Relaxed structures from a DFT study of an O vacancy near the interface of Hf0.5Zr0.5O2/SiO2 on Si(001)

They can include metastable forms and reference structures, such as a clean host or a free molecule. Learned potentials proposed many of the starting structures, and made any amorphous part.

A periodic cell (H8Hf34O259Si244Zr32, charge +1, net moment 1 μB), relaxed in HSE06:
577
Lattice="10.8885 10.8885 0 -10.8885 10.8885 0 1.0861 -0.355 38.0228" pbc="T T T"
O -8.021 13.614 0.127
O 2.866 13.614 0.149
O -2.554 8.11 0.199
O -2.557 18.991 0.217
Si -1.412 9.264 0.268
Si -6.846 14.738 0.281
Si 4.038 14.741 0.3
Si -1.419 20.147 0.296
Si 1.613 1.721 0.398
Si 2.02 7.052 0.383
Si -6.766 9.392 0.437
Si 4.118 9.386 0.433
Si 1.609 12.614 0.422
Si 2.024 17.945 0.382
Si -3.667 6.967 0.494
Si -3.674 17.85 0.511
Si -1.7 3.57 0.623
Si -3.373 12.675 0.579
Si 7.516 12.686 0.599
Si -1.703 14.455 0.62
Si 0.255 8.145 1.551
Si -8.048 10.945 1.624
Si 2.841 10.941 1.625
Si 0.256 19.029 1.56
Si 3.038 5.454 1.72
Si -5.238 8.185 1.747
Si -2.396 10.898 1.719
Si 8.485 10.9 1.733
Si -5.209 13.665 1.657
Si 5.677 13.671 1.671
Si 3.033 16.348 1.727
Si 0.119 2.752 1.842
Si -2.564 5.385 1.805
Si 5.644 8.187 1.753
Si -2.566 16.266 1.811
Si 0.112 13.646 1.855
Si -1.091 6.793 3
Si -9.349 9.535 3.002
Si 1.538 9.534 2.999
Si -6.609 12.269 2.983
Si 4.277 12.266 2.985
Si -1.092 17.676 3.006
Si 1.569 4.15 3.066
Si -6.535 6.799 3.129
Si 4.35 6.795 3.13
Si -3.844 9.566 3.05
Si 7.037 9.565 3.058
Si 1.564 15.044 3.071
Si -1.09 1.292 3.192
Si -3.955 4.111 3.16
Si -1.095 12.178 3.192
Si -3.958 14.99 3.161
Si -2.531 2.709 4.432
Si 0.222 5.485 4.439
Si -7.966 8.19 4.386
Si -2.473 8.162 4.375
Si 2.919 8.189 4.384
Si -5.249 10.913 4.384
Si 5.634 10.914 4.388
Si -7.952 13.627 4.383
Si -2.532 13.592 4.437
Si 2.933 13.626 4.38
Si 0.221 16.372 4.447
Si -2.476 19.048 4.376
Si -5.237 5.465 4.539
Si -10.624 10.834 4.498
Si 0.266 10.834 4.495
Si -5.237 16.351 4.539
Si -1.152 4.092 5.77
Si 4.259 4.081 5.808
Si -3.825 6.833 5.804
Si 1.575 6.846 5.778
Si -6.595 9.542 5.76
Si -1.142 9.497 5.796
Si 4.288 9.542 5.762
Si -3.898 12.25 5.78
Si -9.276 12.258 5.789
Si 1.611 12.258 5.788
Si 6.988 12.254 5.775
Si -1.151 14.975 5.775
Si 4.257 14.968 5.801
Si -3.826 17.721 5.808
Si 1.577 17.732 5.779
Si -1.146 20.384 5.797
Si 0.214 2.728 7.127
Si 2.916 5.478 7.135
Si -5.221 8.189 7.136
Si 5.664 8.192 7.136
Si -2.515 10.886 7.113
Si 8.365 10.888 7.108
Si -5.241 13.616 7.142
Si 0.219 13.614 7.133
Si 5.639 13.614 7.138
Si 2.917 16.359 7.133
Si -2.493 5.446 7.165
Si 0.216 8.161 7.167
Si -7.93 10.903 7.16
Si 2.955 10.905 7.162
Si -2.489 16.334 7.166
Si 0.214 19.043 7.163
Si -1.173 1.362 8.47
Si -3.893 4.08 8.494
Si 1.559 4.119 8.478
Si -6.59 6.809 8.489
Si -1.14 6.809 8.532
Si 4.297 6.816 8.493
Si -9.311 9.524 8.496
Si -3.851 9.544 8.494
Si 1.577 9.534 8.507
Si 7.026 9.555 8.495
Si -6.568 12.265 8.521
Si -1.165 12.25 8.479
Si 4.316 12.265 8.526
Si -3.88 14.97 8.502
Si 1.569 15.001 8.486
Si -1.138 17.693 8.536
Si 2.951 2.79 9.819
Si 0.175 10.876 9.841
Si 11.059 10.866 9.816
Si 8.339 13.591 9.849
Si 2.956 13.671 9.841
Si -5.242 5.444 9.861
Si 0.211 5.443 9.879
Si 5.652 5.451 9.857
Si -7.932 8.176 9.861
Si -2.514 8.178 9.875
Si 2.957 8.187 9.87
Si 8.368 8.187 9.862
Si -5.183 10.905 9.861
Si 5.691 10.909 9.877
Si -2.529 13.597 9.862
Si 0.222 16.327 9.883
Si 1.562 1.382 11.05
Si 1.565 12.278 11.092
Si -1.215 4.088 11.177
Si -3.897 6.817 11.21
Si 1.583 6.821 11.216
Si 6.989 6.835 11.204
Si -6.52 9.528 11.191
Si 4.358 9.538 11.223
Si -1.183 14.974 11.202
Si 1.592 17.701 11.223
Si 4.307 4.11 11.253
Si -1.18 9.54 11.267
Si 9.706 9.54 11.253
Si -3.858 12.24 11.28
Si 7.021 12.244 11.294
Si 4.314 14.993 11.276
Si 0.156 2.65 12.397
Si -7.905 10.987 12.37
Si 2.966 10.984 12.426
Si 0.19 13.555 12.469
Si -2.534 16.381 12.541
Si -2.555 5.463 12.566
Si 2.963 5.516 12.6
Si -5.197 8.171 12.633
Si 0.217 8.169 12.58
Si -5.225 13.616 12.625
Si 2.967 16.397 12.623
Si 0.219 19.064 12.564
Si 5.692 8.175 12.652
Si 8.329 10.839 12.695
Si -2.554 10.85 12.7
Si 5.673 13.623 12.667
Si 1.508 4.035 13.664
Si -9.205 9.613 13.69
Si 1.662 9.598 13.754
Si 1.539 14.947 13.77
Si -1.17 6.813 13.927
Si -6.615 12.211 13.919
Si -1.107 12.213 13.941
Si 9.78 12.216 13.904
Si -3.883 15.036 13.937
Si -1.152 17.716 13.932
Si 4.276 12.223 13.956
Si 7.013 15.02 14.027
Si -6.616 6.905 14.055
Si 4.249 6.912 14.061
Si -3.886 9.478 14.15
Si 7.027 9.467 14.175
Si 2.59 2.52 15.031
Si 0.041 5.17 15.043
Si 0.56 0.177 15.104
Si 2.613 13.408 15.132
Si -2.208 13.896 15.121
Si 0.017 16.08 15.101
Si -2.166 2.969 15.18
Si -7.606 8.768 15.165
Si 3.307 8.797 15.212
Si -5.799 10.403 15.215
Si 5.12 10.413 15.224
Si 0.552 11.058 15.178
Si 5.861 5.734 15.292
Si -5.03 5.752 15.36
Si -2.659 7.841 15.468
Si 8.253 7.809 15.507
O 1.556 1.379 15.597
O 1.559 12.261 15.604
O -1.043 4.075 15.664
O -1.106 14.995 15.652
O 7.051 6.745 15.751
O -3.835 6.767 15.822
H 0.838 5.792 16.124
O 2.991 3.425 16.326
H 0.709 16.696 16.256
O -2.887 13.18 16.414
O 8.151 13.107 16.517
O 2.971 14.146 16.535
O 0.257 21.055 16.45
O 0.347 10.255 16.599
H -5.533 10.82 16.621
H 5.376 10.82 16.637
O 2.471 19.498 16.612
O 5.194 5.285 16.705
O 2.578 8.733 16.714
O 5.141 16.219 16.768
O -1.951 8.123 16.944
O -1.99 18.839 17.025
Si 1.242 20.191 17.424
Si 1.342 9.386 17.555
Si 2.562 3.44 17.879
O -0.864 5.935 17.972
Si -3.083 13.549 17.966
Si 7.87 13.598 18.027
O 6.437 14.35 18.013
O 1.052 4.034 18.08
Si -1.034 7.527 18.143
Si 2.5 14.256 18.078
O -4.468 14.362 18.133
Si 5.308 4.639 18.166
O 0.42 8.21 18.173
O 1.018 14.931 18.218
Si 5.289 15.474 18.186
O 0.357 19.062 18.163
Si -1.094 18.365 18.301
O -8.271 12.804 18.374
O -0.901 16.762 18.394
O -1.682 3.52 18.49
O -9.015 10.27 18.547
O -1.713 14.273 18.452
O 3.788 4.231 18.611
Si -0.404 4.525 18.634
O -3.401 12.165 18.716
O 3.805 15.03 18.703
O 1.92 10.241 18.807
O 2.379 12.817 18.785
Si -0.465 15.256 18.85
O 7.613 12.362 19.005
O 5.9 5.652 19.288
Si -8.875 11.669 19.317
O -4.978 5.522 19.363
Si 2.925 11.408 19.368
O -1.714 7.81 19.625
O -1.789 18.85 19.717
O 0.542 1.33 19.79
O -4.496 9.985 19.841
O 6.712 10.124 20.022
Si -3.62 11.336 20.054
O -0.214 4.768 20.217
Si 7.608 11.456 20.322
O -2.066 10.946 20.467
O -0.329 15.125 20.453
O 9.193 11.135 20.602
O -7.944 11.485 20.61
Si -4.553 16.208 20.821
Si -4.579 5.171 20.897
O 2.983 11.506 20.988
Si -0.396 1.065 21.057
O -3.136 15.524 21.134
O -3.096 4.605 21.182
Si -1.733 7.956 21.212
Hf -5.078 8.675 21.194
Hf 5.947 8.884 21.32
O -4.196 12.157 21.323
Si -1.701 19.002 21.322
O -5.685 15.181 21.409
O 6.328 6.798 21.507
O -6.95 8.213 21.465
O 5.208 15.034 21.526
O -4.677 6.627 21.61
O 3.125 5.869 21.676
O 7.104 12.148 21.682
Zr -1.176 4.494 21.848
O -0.778 9.167 21.807
O 3.165 16.679 21.79
O -0.798 2.42 21.927
O 4.08 8.338 21.897
O -3.126 8.463 21.878
Si -1.405 10.725 21.887
O -0.612 19.968 21.906
O 2.769 3.239 22.039
Si 3.79 4.463 22.114
O -1.457 6.643 22.106
O 7.805 8.672 22.1
Zr -1.357 15.368 22.09
O -1.604 17.554 22.089
O 1.474 7.855 22.171
O 0.508 0.399 22.253
O -0.01 11.384 22.347
O 2.816 14.097 22.342
Si 3.851 15.327 22.324
O 1.486 18.625 22.331
Si 2.945 7.301 22.387
Si 2.997 18.175 22.383
Hf -8.05 12.012 22.485
O 5.38 10.351 22.628
O -5.32 9.946 22.696
Hf 3.146 12.044 22.867
O 0.385 4.815 23.192
O -2.353 11.027 23.163
Hf -4.312 11.636 23.222
Zr 0.76 9.319 23.337
O -8.173 10.088 23.309
O -1.794 13.742 23.336
O 0.341 15.764 23.286
Zr 0.768 20.236 23.257
Zr -3.328 6.725 23.39
Zr 7.58 6.875 23.434
O 2.565 10.055 23.387
O -6.319 12.413 23.455
Hf 6.579 11.816 23.573
O 4.901 12.901 23.658
O -4.449 16.072 23.747
O 1.574 1.969 23.782
O 3.84 4.603 23.788
O -4.431 5.087 23.837
O 1.497 12.744 23.782
Hf -0.425 1.682 24
O -2.037 4.939 23.973
O 3.302 7.252 24.047
O 8.423 12.97 24.033
O 3.818 15.596 23.963
O 3.464 18.315 24.029
O 5.818 7.717 24.128
Hf -0.442 12.447 24.145
O -2.079 16.153 24.077
Hf 1.875 3.912 24.238
Zr 4.45 9.285 24.198
O -4.904 7.689 24.256
Hf 1.81 14.795 24.293
Zr -6.465 9.456 24.412
O 0.635 7.862 24.741
O -4.167 12.989 24.721
Zr -0.454 6.045 24.785
O -2.078 7.489 24.819
O 10.713 10.767 24.777
Zr -0.386 17.125 24.792
O -2.09 18.595 24.847
O 6.27 10.214 24.922
O -0.145 10.573 24.879
O 0.673 18.915 24.872
Hf 4.986 5.954 24.958
Zr -3.372 14.787 24.956
Hf 5.078 16.893 25.046
O 3.721 11.282 25.15
Zr 7.513 14.588 25.063
O -4.768 10.468 25.185
O 0.133 3.138 25.349
O 0.155 14.013 25.407
O 1.418 5.515 25.507
O -7.261 11.119 25.463
Zr -6.303 13.057 25.494
O 1.441 16.499 25.513
O 6.604 12.61 25.589
O 2.814 3.021 25.879
Zr 4.577 13.129 25.881
O 5.608 14.946 25.948
O -5.316 14.976 25.898
O 2.721 13.919 25.974
Hf 2.172 7.343 26.113
O 3.697 8.809 26.078
O 6.806 6.3 26.228
Hf 2.223 18.299 26.18
O -4.057 6.15 26.334
O -7.071 8.773 26.308
O 3.801 6.096 26.555
O 8.72 9.854 26.6
O -1.07 16.958 26.639
O 3.809 16.979 26.597
O -1.049 5.975 26.66
O -2.329 9.774 26.682
Hf -2.527 7.553 26.829
Hf 8.361 7.702 26.833
Zr 6.901 10.698 26.789
Hf -0.411 10.392 26.907
Hf 10.66 10.514 26.868
O -2.96 14.608 26.923
O -2.855 3.7 26.969
O 1.283 9.125 26.978
Zr 3.03 10.489 26.999
O 1.459 11.659 26.974
O -0.981 12.343 27.03
O 1.591 0.821 27.112
O -0.848 1.518 27.124
Zr -4.225 10.469 27.109
O 1.395 20.084 27.084
Hf 1.012 2.743 27.231
Zr -7.713 10.484 27.294
O -5.904 12.149 27.281
Hf 0.956 13.584 27.254
O 4.772 11.715 27.421
O -4.251 8.509 27.59
O 6.608 8.849 27.615
Zr -4.332 15.952 27.846
Zr 6.552 15.726 27.923
O 1.928 6.883 28.133
O -0.878 7.928 28.084
O -0.906 18.839 28.111
O 7.344 12.028 28.249
O 1.936 17.785 28.18
O -0.438 3.935 28.287
O -3.591 11.983 28.342
O -0.503 14.814 28.251
O 2.343 3.75 28.401
Hf -2.01 13.401 28.405
O 4.958 14.401 28.363
O 2.266 14.621 28.416
Hf -1.947 2.51 28.471
O 4.952 3.913 28.506
Zr 3.335 16.312 28.536
Zr 3.419 5.517 28.592
O -2.833 6.137 28.613
O -2.846 17.134 28.568
Hf -0.899 5.859 28.834
O -5.865 10.058 28.823
Hf -0.923 16.76 28.807
O -5.666 6.231 28.948
O 5.238 6.524 28.862
O 10.565 10.379 28.941
O 2.808 9.708 28.971
O -0.275 10.339 28.969
Zr 0.856 8.521 29.078
Zr -5.229 13.07 29.102
Zr 0.741 19.431 29.151
O -8.414 9.814 29.285
Zr 5.659 12.724 29.288
Hf -5.115 8.116 29.372
O 0.918 12.758 29.448
O -3.551 14.432 29.416
O 0.928 1.907 29.491
Hf 5.838 8.4 29.468
O 7.323 14.34 29.477
O 5.457 10.498 29.75
O -6.986 12.368 29.869
O 3.762 12.38 29.964
O 0.206 6.944 30.198
O 0.156 17.785 30.212
Hf 2.403 2.938 30.295
O -1.63 12.795 30.309
Hf 2.379 13.817 30.318
O -3.51 8.302 30.388
O 9.26 12.765 30.365
O 2.969 15.937 30.442
O 2.953 5.082 30.455
O 7.423 8.213 30.49
Hf -7.17 10.397 30.578
Hf 3.636 10.369 30.617
Zr -0.002 11.391 30.678
Zr 10.878 11.39 30.691
O -1.307 4.661 30.816
O -1.321 15.559 30.825
O 4.468 8.5 30.978
O -6.279 8.607 30.979
O 0.92 9.375 30.984
O 0.608 20.241 31.061
O 5.846 13.434 31.326
O -5.014 13.468 31.264
Zr 7.936 14.146 31.495
Zr -2.945 14.166 31.461
O -8.818 11.742 31.607
O 1.098 3.698 31.724
O 1.991 11.761 31.686
O 1.074 14.578 31.724
Si -0.275 4.499 32.037
Si -3.163 8.467 31.954
Si -0.289 15.384 32.044
Si 7.727 8.414 32.06
O 3.527 3.346 32.152
O -3.77 4.969 32.154
O -1.694 7.931 32.21
Hf 0.293 7.869 32.232
O 3.502 14.251 32.184
O -3.78 15.862 32.164
O 2.433 7.211 32.328
O -3.431 10.015 32.333
O 2.445 18.118 32.283
Hf 0.225 18.722 32.301
O 7.551 9.974 32.399
O -1.015 11.05 32.375
O 9.925 11.137 32.45
O -1.746 18.665 32.373
Zr 2.539 16.078 32.543
Zr 2.549 5.186 32.56
Si -5.999 13.495 32.567
Si 4.85 13.495 32.616
O 0.364 5.818 32.697
O -7.649 9.845 32.71
O -3.096 12.637 32.693
O 7.779 12.62 32.726
O 0.38 16.679 32.724
O -4.325 7.629 32.806
O 3.234 9.848 32.772
O 6.496 7.63 32.872
O -6.533 11.978 32.887
O 4.76 5.956 33.04
Hf -6.799 7.963 33.03
Hf 4.092 7.962 33.038
Si -2.497 11.177 32.998
Si 8.433 11.185 33.045
Si -8.067 11.378 33.027
O 4.298 12.002 32.974
O 4.788 16.881 33.022
O -1.081 3.591 33.148
Si 2.781 11.374 33.081
Si -4.452 5.988 33.169
Si 6.406 5.966 33.194
O -1.093 14.477 33.154
O -5.42 14.197 33.916
O 5.447 14.219 33.945
O 0.314 8.728 34.013
O 0.299 19.621 34.051
O 1.991 0.811 34.332
O 1.954 11.68 34.394
O 2.464 5.237 34.507
O 2.492 16.152 34.49
O -3.661 5.877 34.585
O -2.659 10.968 34.61
O -3.676 16.75 34.603
O 8.245 10.978 34.655
Si -0.872 3.439 34.812
Si -0.88 14.324 34.817
O 3.449 7.643 34.893
O 3.444 18.56 34.879
O 0.652 2.877 35.148
O 0.647 13.779 35.161
O -1.593 7.469 35.326
O -2.066 13.381 35.328
O 8.821 13.402 35.336
O 3.516 2.548 35.385
O -1.227 4.913 35.356
O 3.5 13.441 35.417
O -1.244 15.792 35.369
O -1.599 18.346 35.367
Si 1.993 1.953 35.502
Si 2.477 6.491 35.532
Si -0.109 8.157 35.453
Si 1.978 12.845 35.534
Si -5.752 13.697 35.453
Si 5.123 13.707 35.477
Si 2.487 17.394 35.529
Si -0.117 19.038 35.489
Si -2.367 6.069 35.561
Si -3.064 12.138 35.65
O -4.67 12.475 35.606
O 6.216 12.493 35.625
Si -2.383 16.947 35.58
Si 7.823 12.159 35.67
O 0.972 7.013 35.81
O 0.977 17.896 35.817
O -0.064 9.233 36.694
O -5.437 14.701 36.697
O 5.441 14.712 36.719
O -0.063 20.115 36.724
O 1.914 1.245 36.954
O 2.897 5.919 36.989
O 1.892 12.15 36.991
O 2.918 16.821 36.981
O -2.99 6 37.055
O -2.717 11.683 37.145
O -3.004 16.878 37.074
H -5.035 9.608 37.247
H 5.851 9.602 37.244
O 8.168 11.706 37.166
H -0.155 3.626 37.303
H -0.147 14.524 37.308
O -6.771 7.914 37.985
O 4.117 7.904 37.981
